{"formula": "Ca6AuSb2", "case": "(10-10)-oriented slab, ~14 Å thick, indexed on the ordered crystal's axes, outermost Ca replaced by La", "xc": "PBEsol", "average nearest-neighbour interatomic distance [Å]": 3.122, "thickness t measured between outermost atomic centres [Å]": 12.55, "minimum distance d_min from a substitution site to any atom in the rest of the slab [Å]": 3.134}
{"formula": "monoclinic ordered Sn0.75Ge0.25Se(010) surface", "sg": "P2/c", "case": "16.6 Å thin film", "xc": "PBEsol", "average nearest-neighbour interatomic distance [Å]": 2.731, "vertical distance between the film's topmost and bottommost nuclei [Å]": 14.47, "shortest interatomic distance d_min [Å]": 2.587}
{"formula": "CsSnFBr2", "sg": "P21/m", "case": "(010) surface, 10.9 Å film", "xc": "HSE06", "average nearest-neighbour interatomic distance [Å]": 2.578, "vertical distance between the film's topmost and bottommost nuclei [Å]": 9.096, "shortest interatomic distance d_min [Å]": 2.025}
{"formula": "tetragonal BaAgBi(100) surface", "sg": "P4/nmm", "case": "7.5 Å thin film", "xc": "r2SCAN", "average nearest-neighbour interatomic distance [Å]": 3.079, "vertical distance between the film's topmost and bottommost nuclei [Å]": 5.408, "shortest interatomic distance d_min [Å]": 2.860}
{"formula": "CrWN2", "sg": "R3m", "case": "(11-20) surface, 7.1 Å film", "xc": "r2SCAN", "remark": "not the ground state", "average nearest-neighbour interatomic distance [Å]": 2.034, "vertical distance between the film's topmost and bottommost nuclei [Å]": 6.098, "shortest interatomic distance d_min [Å]": 1.934}
{"formula": "hexagonal Pd6SiSb2(10-10) surface", "sg": "P-62m", "case": "18.1 Å thin film", "xc": "r2SCAN", "average nearest-neighbour interatomic distance [Å]": 2.536, "vertical distance between the film's topmost and bottommost nuclei [Å]": 16.18, "shortest interatomic distance d_min [Å]": 2.390}
{"formula": "monoclinic CoAu3Cu2Sn6(100) surface", "sg": "C2/m", "case": "19.4 Å thin film", "xc": "r2SCAN", "average nearest-neighbour interatomic distance [Å]": 2.635, "vertical distance between the film's topmost and bottommost nuclei [Å]": 18.27, "shortest interatomic distance d_min [Å]": 2.530}
{"formula": "rhombohedral CaAg2Ga(10-10) surface", "sg": "R-3m", "case": "7.8 Å thin film", "xc": "r2SCAN", "average nearest-neighbour interatomic distance [Å]": 2.805, "vertical distance between the film's topmost and bottommost nuclei [Å]": 6.344, "shortest interatomic distance d_min [Å]": 2.626}
{"formula": "tetragonal BaCoAuP(100) surface", "sg": "P4/nmm", "case": "7.6 Å thin film", "xc": "PBEsol", "average nearest-neighbour interatomic distance [Å]": 2.539, "vertical distance between the film's topmost and bottommost nuclei [Å]": 6.239, "shortest interatomic distance d_min [Å]": 2.120}
{"formula": "monoclinic PdAuBi4(010) surface", "sg": "P2_1/c", "case": "10.2 Å thin film", "xc": "r2SCAN", "average nearest-neighbour interatomic distance [Å]": 2.745, "vertical distance between the film's topmost and bottommost nuclei [Å]": 8.204, "shortest interatomic distance d_min [Å]": 2.714}
{"formula": "scheelite scandium vanadate(001) surface", "case": "10.6 Å thin film", "xc": "HSE06", "average nearest-neighbour interatomic distance [Å]": 1.773, "vertical distance between the film's topmost and bottommost nuclei [Å]": 9.786, "shortest interatomic distance d_min [Å]": 1.675}
{"formula": "Li2RaSnSe4", "sg": "I-42m", "case": "(100) surface, 3.6 Å film", "xc": "HSE06", "average nearest-neighbour interatomic distance [Å]": 2.565, "vertical distance between the film's topmost and bottommost nuclei [Å]": 2.524, "shortest interatomic distance d_min [Å]": 2.429}
{"formula": "Tl2Cu2GeTe4", "sg": "Fmm2", "case": "(110) surface, 12.4 Å film", "xc": "HSE06", "average nearest-neighbour interatomic distance [Å]": 2.740, "vertical distance between the film's topmost and bottommost nuclei [Å]": 11.49, "shortest interatomic distance d_min [Å]": 2.553}
{"formula": "orthorhombic V3C(010) surface", "sg": "Pnma", "case": "16.4 Å thin film", "xc": "r2SCAN", "average nearest-neighbour interatomic distance [Å]": 2.081, "vertical distance between the film's topmost and bottommost nuclei [Å]": 15.32, "shortest interatomic distance d_min [Å]": 1.972}
{"formula": "monoclinic WTi3Mo2C6(100) surface", "sg": "C2/m", "case": "13.7 Å thin film", "xc": "r2SCAN", "average nearest-neighbour interatomic distance [Å]": 2.101, "vertical distance between the film's topmost and bottommost nuclei [Å]": 12.32, "shortest interatomic distance d_min [Å]": 2.006}
{"formula": "CrB-type strontium monogermanide(001) surface", "sg": "Cmcm", "case": "6.2 Å thin film", "xc": "r2SCAN", "average nearest-neighbour interatomic distance [Å]": 2.901, "vertical distance between the film's topmost and bottommost nuclei [Å]": 4.470, "shortest interatomic distance d_min [Å]": 2.513}
{"formula": "tetragonal CeAu4Zn2(100) surface", "sg": "I4/mmm", "case": "3.5 Å thin film", "xc": "PBEsol", "average nearest-neighbour interatomic distance [Å]": 2.804, "vertical distance between the film's topmost and bottommost nuclei [Å]": 2.785, "shortest interatomic distance d_min [Å]": 2.593}
{"formula": "ScGa", "sg": "Cmcm", "case": "(100) surface, 11.9 Å film", "xc": "r2SCAN", "average nearest-neighbour interatomic distance [Å]": 2.660, "vertical distance between the film's topmost and bottommost nuclei [Å]": 9.776, "shortest interatomic distance d_min [Å]": 2.532}
{"formula": "hexagonal BaCu2Si(10-10) surface", "sg": "P6_3/mmc", "case": "10.7 Å thin film", "xc": "r2SCAN", "average nearest-neighbour interatomic distance [Å]": 2.549, "vertical distance between the film's topmost and bottommost nuclei [Å]": 9.740, "shortest interatomic distance d_min [Å]": 2.333}
{"formula": "orthorhombic Sc2Co2Zn(100) surface", "sg": "Immm", "case": "7.9 Å thin film", "xc": "r2SCAN", "average nearest-neighbour interatomic distance [Å]": 2.391, "vertical distance between the film's topmost and bottommost nuclei [Å]": 6.025, "shortest interatomic distance d_min [Å]": 2.189}
{"formula": "Sr2CuCrO3S", "sg": "P4/nmm", "case": "(100) surface, 5.8 Å film", "xc": "HSE06", "average nearest-neighbour interatomic distance [Å]": 2.127, "vertical distance between the film's topmost and bottommost nuclei [Å]": 4.376, "shortest interatomic distance d_min [Å]": 1.810}
{"formula": "ZrMnPt2", "case": "(100) film, about 8 Å thick, with Fe for the outermost Mn", "xc": "PBEsol", "average nearest-neighbour interatomic distance [Å]": 2.656, "thickness t measured between outermost atomic centres [Å]": 5.801, "minimum distance d_min from a substitution site to any atom in the rest of the slab [Å]": 2.613}
{"formula": "orthorhombic Ti3GeC(110) surface", "sg": "Cmcm", "case": "12.1 Å thin film", "xc": "r2SCAN", "average nearest-neighbour interatomic distance [Å]": 2.185, "vertical distance between the film's topmost and bottommost nuclei [Å]": 11.09, "shortest interatomic distance d_min [Å]": 1.946}
{"formula": "tetragonal TaVGe(100) surface", "sg": "P4/nmm", "case": "5.4 Å thin film", "xc": "r2SCAN", "average nearest-neighbour interatomic distance [Å]": 2.552, "vertical distance between the film's topmost and bottommost nuclei [Å]": 3.877, "shortest interatomic distance d_min [Å]": 2.456}
{"formula": "FeCoPd2", "sg": "I4/mmm", "case": "(100) surface, 3.7 Å film", "xc": "PBEsol", "average nearest-neighbour interatomic distance [Å]": 2.428, "vertical distance between the film's topmost and bottommost nuclei [Å]": 1.919, "shortest interatomic distance d_min [Å]": 2.362}
{"formula": "monoclinic Ga3P2As(010) surface", "sg": "Cc", "case": "5.8 Å thin film", "xc": "HSE06", "average nearest-neighbour interatomic distance [Å]": 2.361, "vertical distance between the film's topmost and bottommost nuclei [Å]": 4.473, "shortest interatomic distance d_min [Å]": 2.324}
{"formula": "trigonal PbVAsO6(11-20) surface", "sg": "P312", "case": "5.0 Å thin film", "xc": "HSE06", "average nearest-neighbour interatomic distance [Å]": 1.729, "vertical distance between the film's topmost and bottommost nuclei [Å]": 5.982, "shortest interatomic distance d_min [Å]": 1.554}
{"formula": "tetragonal La4Ag3Cu(110) surface", "sg": "P4/mmm", "case": "10.5 Å thin film", "xc": "r2SCAN", "average nearest-neighbour interatomic distance [Å]": 3.057, "vertical distance between the film's topmost and bottommost nuclei [Å]": 8.315, "shortest interatomic distance d_min [Å]": 2.921}
{"formula": "cubic NbRhCoGa(110) surface", "sg": "F-43m", "case": "6.4 Å thin film", "xc": "PBEsol", "average nearest-neighbour interatomic distance [Å]": 2.513, "vertical distance between the film's topmost and bottommost nuclei [Å]": 4.444, "shortest interatomic distance d_min [Å]": 2.433}
{"formula": "tetragonal YZnRhGe2(100) surface", "sg": "I-4m2", "case": "4.0 Å thin film", "xc": "r2SCAN", "average nearest-neighbour interatomic distance [Å]": 2.550, "vertical distance between the film's topmost and bottommost nuclei [Å]": 3.552, "shortest interatomic distance d_min [Å]": 2.395}
{"formula": "tetragonal ordered Hg0.5Zn0.5O(110) surface", "sg": "I-42d", "case": "5.3 Å thin film", "xc": "r2SCAN", "average nearest-neighbour interatomic distance [Å]": 1.914, "vertical distance between the film's topmost and bottommost nuclei [Å]": 4.469, "shortest interatomic distance d_min [Å]": 1.831}
{"formula": "CaAu2GaAl", "case": "(100) film, about 8 Å thick, with Zn for the outermost Al", "xc": "PBEsol", "average nearest-neighbour interatomic distance [Å]": 2.659, "thickness t measured between outermost atomic centres [Å]": 6.375, "minimum distance d_min from a substitution site to any atom in the rest of the slab [Å]": 2.579}